Calculated properties

A Zn atom (bonded to 4 O; 3.04 Å from the defect) at an O vacancy holding two H (charge +2; as one H on metal and a hydroxyl; the missing O was bonded to 4 Zn; nearest metals Zn at 1.9 Å, Zn at 1.9 Å, Zn at 2.3 Å, Zn at 2.9 Å and Zn at 3.1 Å) in amorphous gallium zinc oxide with an atomic Ga:Zn ratio of 1:5 was studied in DFT-r2SCAN (remark: not checked against measurements; a learned potential made the glass; without the cell's charged background, about 0.2 eV higher per unit of positive charge; with the core hole its sign may differ), where its initial-state Zn 1s binding-energy shift (relative to its element's mean in the defect-free film) equals 0.52 eV and its initial-state Zn 1s binding-energy shift (relative to the same atom without the defect) equals -0.04 eV.
A Zn atom (bonded to 4 O; 2.57 Å from the defect) at interstitial H (charge -1; as a hydroxyl; nearest metals Zn at 2.3 Å, Zn at 2.4 Å, Zn at 2.6 Å, Zn at 2.7 Å and Ga at 3.0 Å) in amorphous gallium zinc oxide with an atomic Ga:Zn ratio of 1:2 was studied in DFT-r2SCAN (remark: not checked against measurements; a learned potential made the glass; metals trap two of the electrons, and in HSE06 such forms are almost never as stable as charge +1; includes a lasting rearrangement of the glass; without the cell's charged background, about 0.2 eV higher per unit of positive charge; with the core hole its sign may differ), where its initial-state Zn 1s binding-energy shift (relative to its element's mean in the defect-free film) equals 0.13 eV and its initial-state Zn 1s binding-energy shift (relative to the same atom without the defect) equals 0.11 eV.
A Zn atom (bonded to 3 O and 1 H; to 4 O without the defect; 1.72 Å from the defect) at an O vacancy holding two H (charge +2; as one H on metal and a hydroxyl; the missing O was bonded to 4 Zn; nearest metals Zn at 1.7 Å, Zn at 2.0 Å, Zn at 2.2 Å, Zn at 2.6 Å and In at 3.1 Å) in amorphous indium zinc oxide with an atomic In:Zn ratio of 1:5 was studied in DFT-r2SCAN (remark: not checked against measurements; a learned potential made the glass; includes a lasting rearrangement of the glass; without the cell's charged background, about 0.2 eV higher per unit of positive charge; with the core hole its sign may differ), where its initial-state Zn 1s binding-energy shift (relative to its element's mean in the defect-free film) equals 0.56 eV and its initial-state Zn 1s binding-energy shift (relative to the same atom without the defect) equals 0.67 eV.
A Zn atom (bonded to 5 O; 3.71 Å from the defect) at an O vacancy with one H 2.9 Å away (charge -1; as H on metal; the missing O was bonded to 1 Ga and 2 Zn; the metals nearest to the vacant site are Ga at 1.5 Å, Zn at 1.7 Å, Zn at 1.8 Å, Zn at 2.7 Å and Ga at 3.3 Å) in amorphous In-Ga-Zn oxide (In:Ga:Zn = 1:3:6) was studied in DFT-r2SCAN (remark: not checked against measurements; a learned potential made the glass; metals trap two of the electrons, and in HSE06 such forms are almost never as stable as charge +1; without the cell's charged background, about 0.2 eV higher per unit of positive charge; with the core hole its sign may differ), where its initial-state Zn 1s binding-energy shift (relative to its element's mean in the defect-free film) equals -0.28 eV and its initial-state Zn 1s binding-energy shift (relative to the same atom without the defect) equals 0.01 eV.
Within DFT-r2SCAN, a Zn atom (bonded to 4 O; to 5 O without the defect; 2.91 Å from the defect) at interstitial H (charge -1; as H on metal; nearest metals In at 1.9 Å, In at 2.2 Å, Ga at 2.9 Å, Zn at 2.9 Å and In at 3.1 Å) in amorphous In-Ga-Zn oxide (In:Ga:Zn = 10:1:1) (remark: not checked against measurements; a learned potential made the glass; usually not the lowest form at this charge; without the cell's charged background, about 0.2 eV higher per unit of positive charge; with the core hole its sign may differ) is found to have an initial-state Zn 1s binding-energy shift (relative to its element's mean in the defect-free film) of 0.52 eV and an initial-state Zn 1s binding-energy shift (relative to the same atom without the defect) of 0.39 eV.
Within DFT-r2SCAN, a Zn atom (bonded to 5 O; 2.53 Å from the defect) at interstitial H (charge +1; as a hydroxyl; nearest metals Zn at 2.4 Å, Zn at 2.5 Å, Zn at 2.6 Å, Zn at 2.7 Å and In at 2.7 Å) in amorphous indium zinc oxide with an atomic In:Zn ratio of 1:2 (remark: not checked against measurements; a learned potential made the glass; without the cell's charged background, about 0.2 eV higher per unit of positive charge; with the core hole its sign may differ) is found to have an initial-state Zn 1s binding-energy shift (relative to its element's mean in the defect-free film) of -0.02 eV and an initial-state Zn 1s binding-energy shift (relative to the same atom without the defect) of 0.14 eV.
A Zn atom (bonded to 4 O; 3.63 Å from the defect) at an O vacancy holding one H (charge -1; as H on metal; the missing O was bonded to 2 Ga and 1 Zn; nearest metals Ga at 1.8 Å, Ga at 1.8 Å, Zn at 2.4 Å, Zn at 3.0 Å and Zn at 3.3 Å) in amorphous Ga-Zn oxide (Ga:Zn = 1:1) was studied in DFT-r2SCAN (remark: not checked against measurements; a learned potential made the glass; metals trap two of the electrons; without the cell's charged background, about 0.2 eV higher per unit of positive charge; with the core hole its sign may differ), where its initial-state Zn 1s binding-energy shift (relative to its element's mean in the defect-free film) equals 0.23 eV and its initial-state Zn 1s binding-energy shift (relative to the same atom without the defect) equals -0.16 eV.
A Zn atom (bonded to 4 O; 3.85 Å from the defect) at interstitial H (charge -1; as H on metal; nearest metals Zn at 1.7 Å, In at 1.9 Å, Zn at 2.8 Å, Zn at 3.0 Å and Zn at 3.4 Å) in amorphous indium zinc oxide with an atomic In:Zn ratio of 2:1 was studied in DFT-r2SCAN (remark: not checked against measurements; a learned potential made the glass; usually not the lowest form at this charge; includes a lasting rearrangement of the glass; without the cell's charged background, about 0.2 eV higher per unit of positive charge; with the core hole its sign may differ), where its initial-state Zn 1s binding-energy shift (relative to its element's mean in the defect-free film) equals -0.11 eV and its initial-state Zn 1s binding-energy shift (relative to the same atom without the defect) equals -0.41 eV.